Calculated properties

When the reaction [C5H4N]* + HfCl4 → Cl* + [C5H4N]HfCl3* at a full inhibitor layer of pyridine (bound by pyridine → C5H4N* + ½ H2; 4.6 per nm²) on clean Mo(110) (1.54 nm² cell, gas at 10 Pa) is calculated with transition-state theory on r2SCAN+rVV10 (remark: not checked against measurements; with estimated vibrations), the Arrhenius activation energy at 250 °C, relative to the adsorbed state is 0.70 eV, the log10(A / s⁻¹) for the reaction from the adsorbed state at 250 °C is 13.1, the base-10 logarithm of the unimolecular rate constant from the adsorbed state in s⁻¹ at 250 °C is 6.3, the decadic logarithm of the reverse reaction rate constant, k in s⁻¹, at 250 °C is 4.0 and the log10 of the forward rate per site in s⁻¹ at 250 °C, ignoring the reverse reaction is -3.1.

We ran r2SCAN+rVV10 on EtOH adsorbed on bare Rh(111) (coverage 1.01 per nm², intact) and found that its sum of the net atomic Bader charges over the adsorbate is 0.05 e and its work function change upon adsorption is -0.91 eV.

We ran HSE06 (partly with r2SCAN force constants) + T-matrix and Boltzmann transport on a platinum-on-carbon substitution (Pt_{C}) in 4H-SiC (P63mc) (4H polytype, quasi-cubic (k) C site, neutral, 1e20 defects/cm³, averaged over directions) (remark: the same calculation in r2SCAN missed its lab check; from a small supercell, whose images affect the defect strongly) and found that its κL (300 K, defect mass perturbation only) is 135 W m-1 K-1 and its phonon thermal conductivity at 300 K with defect-induced force-constant changes but no mass difference is 233 W m-1 K-1.

When AlMe3 adsorbed on α-cristobalite SiO2(101) with 2.4 OSiMe3 and 2.4 OH per nm² (coverage 0.61 per nm², intact) is calculated with r2SCAN+rVV10 (remark: distant slab atoms move, so it may depend on the cell's size; one of several forms of this termination), the sum of the net atomic Bader charges over the adsorbate is 0.05 e and the vacuum level shift upon adsorption is 0.38 eV.

When an isolated pair of neutral S and Sb atoms (lowest electronic state found, relative to the separate atoms) is calculated with scalar-relativistic MP2 (remark: not checked against measurements), the potential energy of interaction with the atoms 1.5 Å apart is 15.05 eV, the potential energy of interaction with the atoms 1.6 Å apart is 8.034 eV, the potential energy of interaction with the atoms 1.8 Å apart is 0.318 eV, the potential energy of interaction with the atoms 2 Å apart is -2.615 eV and the potential energy of interaction with the atoms 2.2 Å apart is -3.278 eV.

We ran HSE06 on r2SCAN geometries on GaAs (F-43m) with Ge replacing 3.12% of the As atoms (6.9×10²⁰ cm⁻³) (periodic array of neutral dopants, at the undoped r2SCAN lattice, no spin-orbit coupling) (remark: not checked against measurements) and found that its free-hole count per dopant is 1 and its calculated bandgap of the undoped material is 1.304 eV.

We ran HSE06 on a tantalum-on-hafnium substitution (Ta_{Hf}) in monoclinic HfO2 (P21/c) (in its lowest form at each charge) (remark: the supercell may bias an open shell's anisotropy; not checked against measurements) and found that its (0/-1) charge transition level above the VBM at -1.5% hydrostatic volume change is 5.241 eV, its (0/-1) charge transition level above the VBM at +1.5% hydrostatic volume change is 5.128 eV, its ε(0/-1) − E_VBM at -2% biaxial (001) strain is 5.349 eV, its ε(0/-1) − E_VBM at +2% biaxial (001) strain is 5.019 eV, its thermodynamic transition level ε(0/-1) relative to the valence band maximum, uniaxial stress along [100] giving -1% strain is 5.237 eV and its thermodynamic transition level ε(0/-1) relative to the valence band maximum, uniaxial stress along [100] giving +1% strain is 5.118 eV.

We ran RPBE//r2SCAN+rVV10 on the reaction O(surface) + Br2(g) → 2 Br(surface) + 1/2 O2(g) on initially bare m-ZrO2(-111) after substitution of 5.3 O/nm² by 2 Br per O removed (1.33 nm² cell) (remark: not checked against measurements; a rebuilt layer, which a real surface needn't reach) and found that its average reaction energy from zero to this coverage is 1.22 eV.

When a surface Si atom (bonded to 3 Si, and to O of the adsorbate; 0.4 Å below the adsorbate-free surface's top heavy atom) beside intact adsorbed W(CO)6 on bare Si(100), with buckled dimers (p(2×2)) (coverage 0.85 per nm²) is calculated with r2SCAN ΔSCF on r2SCAN+rVV10 geometries (remark: its lab check passed, but had no case like this; at best metastable, as a reacted form is lower), the BE(Si 2p3/2) relative to E_vac of the surface prior to adsorption (single-line experimental calibration) is 105.31 eV, the Si 2p3/2 BE shift from the substrate signal is 1.06 eV, the initial-state contribution to the Si 2p3/2 core-level shift relative to the substrate peak is 0.99 eV and the final-state contribution to the Si 2p3/2 core-level shift relative to the substrate peak is 0.07 eV.

We ran RPBE//rev-vdW-DF2 on the reaction cyclo[C(CH3)(O)CHCHCHCH]* → (MeCp)* + O* on Ir(211) and found that its forward barrier Ea,fwd, referenced to the adsorbed reactant is 1.33 eV.

We ran r2SCAN on a Zn atom (bonded to 5 O; 3.25 Å from the defect) at interstitial H (charge -1; as H on metal; nearest metals Zn at 1.6 Å, Zn at 1.7 Å, Zn at 2.9 Å, Ga at 3.0 Å and Zn at 3.2 Å) in amorphous Ga-Zn-O with Ga:Zn = 1:2 (remark: such values missed their lab check; a learned potential made the glass; usually not the lowest form at this charge) and found that its C_Q(⁶⁷Zn) is -29.7 MHz and its asymmetry parameter of the nuclear quadrupole interaction is 0.81.

We ran r2SCAN on H at a vacancy trap on the V sublattice of V2AlC (P63/mmc) (remark: not checked against measurements) and found that its log₁₀ cv for 50% H trapping at 100 °C (cv in vacancies per host atom) is -9.0, its log₁₀ cv for 50% H trapping at 400 °C (cv in vacancies per host atom) is -5.3 and its log₁₀ cv for 50% H trapping at 800 °C (cv in vacancies per host atom) is -3.5.

When the Tl–Tl pair (neutral atoms, isolated) (lowest electronic state found, classical scattering by the repulsive part of the potential, by centre-of-mass energy) is calculated with scalar-relativistic MP2 (remark: not checked against measurements), the transport cross-section σtr at E = 100 eV is 6.31 Å² and the transport cross-section σtr at E = 300 eV is 4.23 Å².

When gaseous SbH2Br (name: bromodihydridoantimony) is calculated with B2GP-PLYP-D3(BJ)//ωB97X-D3(BJ) (remark: not checked against measurements), the vertical ionization energy is 9.63 eV, the ionization energy (adiabatic, cation rearranged) is 9.09 eV, the vertical first electron affinity is 0.18 eV, the adiabatic electron affinity EA_ad is 1.08 eV and the vertical photodetachment energy of the anion is 1.96 eV.

We ran r2SCAN+rVV10 on wurtzite AlN with Li on 12.5% of the cation sites and Ta on 12.5% of the cation sites (stress-free, one quasi-random Al36Li6Ta6N48 cell) and found that its average effective coordination number of Al is 3.8, its d_mean(Al), bond length is 1.885 angstrom, its average effective coordination number of Ta is 4.0, its d_mean(Ta), bond length is 1.964 angstrom, its average effective coordination number of Li is 3.7 and its d_mean(Li), bond length is 2.023 angstrom.

When the elementary step Ru(cyclo[C(CHCH3)CHCHCHCHCH])(ads) → Ru(ads) + cyclo[C(CHCH3)CHCHCHCHCH](ads) on the Ru(10-11) surface is calculated with harmonic transition-state theory on r2SCAN+rVV10//rev-vdW-DF2 (remark: the same calculation in rev-vdW-DF2 missed its lab check on barriers; close to its periodic image, so may depend on the cell's size), the log10 k_fwd (s⁻¹) at 200 °C is -0.1, the log10 k_fwd (s⁻¹) at 300 °C is 2.1, the log10 k_fwd (s⁻¹) at 400 °C is 3.7 and the log10 of the reverse reaction rate per site in s⁻¹ at unit coverages and 300 °C is 0.5.

When the reaction N(surface) + 3 HCl(g) → 3 Cl(surface) + NH3(g) on initially clean (10-10) surface of AlN after 1.1 N per nm² have each been replaced by 3 Cl (0.93 nm² cell) is calculated with HSE06//r2SCAN+rVV10 (remark: not checked against measurements), the average reaction energy from zero to this coverage is -5.01 eV.

When an O atom (bonded to 2 In and 1 Ga; 3.12 Å from the defect) at an O vacancy holding one H (charge -1; as H on metal; the missing O was bonded to 1 Ga and 2 Zn; nearest metals Ga at 1.8 Å, Zn at 2.0 Å, Zn at 2.7 Å, Ga at 3.0 Å and Ga at 3.3 Å) in amorphous InGaZnO4 (cooled at 3 K/ps) is calculated with r2SCAN (remark: such values missed their lab check; a learned potential made the glass; metals trap two of the electrons, and in HSE06 such forms are almost never as stable as charge +1; includes a lasting rearrangement of the glass), the ¹⁷O quadrupolar coupling constant C_Q is 4.44 MHz and the asymmetry parameter of the nuclear quadrupole interaction is 0.09.

We ran HSE06-D3(BJ)//r2SCAN+rVV10 on the etch step (*NH)2(*O)SiF + HF(g) + NH3(g) → (*NH)(*O)SiF2 + *NH2 + NH3(g) (HF breaking the Si-N back bond, with NH3 as the proton's relay) on amorphous Si2N2O with NH2, OH and NH surface densities of 1.7, 3.4 and 3.4 nm⁻², respectively (at the Si that starts bonded to F at 1.59, O at 1.64, N at 1.69 and N at 1.71 Å, whose 1.71 Å bond breaks, 1.18 nm² cell) (remark: not checked against measurements; one patch of a glass that a learned potential made; one site of one small amorphous model; the surface is metastable, as it has a lower form) and found that its total adsorption energy of the two co-adsorbed reactants (negative for exothermic adsorption) is -1.24 eV.

When the gas-phase reaction AlH2Cl → AlH + HCl is calculated with optB88-vdW//PBE0-D3(BJ) (remark: the same calculation in ωB97M-V missed its lab check on main-group barriers; the saddle lies below the separated products), the activation enthalpy of an individual reaction step at 298 K is 261.4 kJ mol⁻¹.

We ran r2SCAN on chlorine substituted for silicon at the (111) twin boundary in MnP-structured NiSi (substituting on the most compressed Si site, one solute atom per 1.14 nm²) (remark: not checked against measurements) and found that its E_seg relative to a substitutional site in bulk NiSi (negative if bound) is -0.02 eV.

We ran r2SCAN+rVV10//rev-vdW-DF2 on the reaction 1/2 [Ta(CH3O)5]2(g) + 5 Al(C2H5)3(g) → Ta(s) + 5 Al(C2H5)2(CH3O)(g) + 5/2 C2H4(g) + 5/2 C2H6(g) (remark: this method missed its lab check, putting depositions too far uphill) and found that its ΔE_elec of reaction is 1.07 eV, its thermodynamic driving force as ΔG of reaction at 200 °C, each gas at 1 bar is -2.31 eV, its thermodynamic driving force as ΔG of reaction at 300 °C, each gas at 1 bar is -2.99 eV and its thermodynamic driving force as ΔG of reaction at 400 °C, each gas at 1 bar is -3.65 eV.

We ran r2SCAN on near-interfacial H_i defect in an a-ZrO2/a-Al2O3 stack (1.7 Å into the amorphous Al2O3 from interface 1, bonded to 1 O at charge +1, bonded to 1 Al at charge -1) (remark: one site in one model; a metastable level in HSE06; the H stays a proton, with its electrons on the stack's own atoms; the same calculation in HSE06 missed its lab check) and found that its (+1/0) charge transition level above the a-ZrO2 VBM is 3.83 eV and its (0/-1) charge transition level above the a-ZrO2 VBM is 2.31 eV.

When wz-AlN:Ca,Ta with 33.3% Ca and 16.7% Ta as percentages of all cation sites (stress-free, one quasi-random Al24Ca16Ta8N48 cell, single domain) is calculated with r2SCAN+rVV10 (remark: not checked against measurements), the elastic constant C11 is 196 GPa, the elastic constant C12 is 109 GPa, the elastic constant C13 is 93 GPa, the elastic constant C33 is 136 GPa and the elastic constant C44 is 70 GPa.

When C on O's site in beta-Ga2O3 (C2/m) (charge 0, on the O site with 3 Ga at 1.84 to 1.94 Å, atom: O with 1 C at 1.62 Å and 3 Ga at 1.97 to 2.19 Å, 1.6 Å from the defect) is calculated with HSE06 ΔSCF on r2SCAN geometries (remark: such values missed their lab check), the O 1s binding energy shift with respect to the corresponding site in the pristine bulk is 1.64 eV and the O 1s core-level shift with respect to the site-averaged pristine bulk value is 1.77 eV.

We ran RPBE on the Σ17 (223) twin boundary in B20 CoSi (remark: not checked against measurements; a lower structure may exist; may not be converged) and found that its W_sep (work of separation) is 3.04 J m-2.

We ran PBE0-D3(BJ)//ωB97X-D3(BJ) on gaseous Ir(C5Me5)(C2H4) (name: (ethylene)(pentamethylcyclopentadienyl)iridium) (remark: not checked against measurements) and found that its vertical ionization energy is 6.46 eV, its IP_ad is 6.08 eV, its vertical first electron affinity is 0.28 eV, its adiabatic electron affinity EA_ad is 0.59 eV and its vertical photodetachment energy of the anion is 0.77 eV.

We ran PBEsol on Mg-doped rutile TiO2 with 1 Mg replacing Ti and 1 O vacancy per 8 formula units (lowest arrangement found, (101) film clamped to the lattice of SnO2, space group P1) (remark: not checked against measurements; for one orientation of the dopants) and found that its strain energy relative to the unstrained cell is 81.9 meV per formula unit, its mean in-plane stress (positive for tension) is 8.3 GPa, its basal-parameter misfit strain imposed on the film plane (+ tensile, − compressive) is 3.46 % and its in-plane strain εc imposed through lattice constant c (tensile > 0) is 8.01 %.

We ran transition-state theory on PBE0-D3(BJ) on the gas-phase reaction Y(NMe2)3 → YH(NMe2)2 + MeN=CH2 (remark: not checked against measurements; the saddle lies below the separated products) and found that its base-10 logarithm of the high-pressure limiting rate constant (in s⁻¹) at 200 °C is -2.9, its base-10 logarithm of the high-pressure limiting rate constant (in s⁻¹) at 300 °C is 1.0 and its base-10 logarithm of the high-pressure limiting rate constant (in s⁻¹) at 400 °C is 3.6.

When the aqueous oxidation of the Si-Si bond of SiH-Si at a corner of a ten-atom cage cut from silicon and capped with H, as on a (111) face (a cluster model of silicon) by HO2⁻ (3 further explicit waters, etchant at 1 mol/L, multistep oxidation) is calculated with r2SCAN-D4/SMD//B3LYP-D4 (remark: this method missed its lab check), the G_rel of the reactant complex (RC) at 25 °C, with the infinitely separated reactants set to zero is 28.1 kJ mol⁻¹, the relative Gibbs energy of TS1 (Si-O formation, 25 °C, separated reactants taken as zero) is 33.7 kJ mol⁻¹, the free energy ΔG_int at 25 °C of the reaction intermediate prior to bond scission relative to the free reactants is 12.1 kJ mol⁻¹, the Gibbs free energy of TS2 (Si–O bond formation, Si–Si and O–O bond cleavage) relative to the separated reactants at 25 °C is 17.2 kJ mol⁻¹ and the G_rel of the product complex (25 °C, reference: infinitely separated reactants) is -455.1 kJ mol⁻¹.

When the dissociation of adsorbed SiH3SiH2SiH2 into adsorbed SiH3SiH2 and SiH2 on the Si-terminated Mo3Si(110) surface is calculated with RPBE//rev-vdW-DF2 (remark: an adsorbate has partly split; further bonds break past the saddle), the forward barrier Ea,fwd, referenced to the adsorbed reactant is 0.47 eV.

When the reaction HfCp(NMe2)3 → Hf(C5H5)(NMe2)2* + NMe2* (HfCp(NMe2)3 = (cyclopentadienyl)tris(dimethylamido)hafnium) at a full inhibitor layer of 3-hexyne (bound by hexyne → C6H9* + ½ H2; 2.7 per nm²), less one molecule per cell, on clean Cu(111) (1.48 nm² cell) is calculated with r2SCAN+rVV10 (remark: an unconfirmed saddle; the inhibitors move aside, over an unknown barrier), the transition-state Bader charge of the reacting Hf atom is 2.23 e and the transition-state Bader charge of the reacting N atom is -1.12 e.